DFT results

Crystal & System & Functional & Remark & Reaction energy of the ligand uptake step [eV] \\
\hline
fluorinated monoclinic HfO2(-111), with 18.3 F per nm² & reaction Hf(SCH3)* + F* + CH3SH(g) → Hf(SCH3)2* + HF(g) at a top Hf atom (originally bonded to 6 F; already out on the surface, 6.3 Å from its lattice site), in a rebuilt form of the surface, 1.31 nm² cell & ωB97M-V//r2SCAN+rVV10 & not checked against measurements; includes a rearrangement of the surface; the surface has many rebuilt forms, and lower ones may exist; the surface is metastable, as it has a lower form & -0.11 \\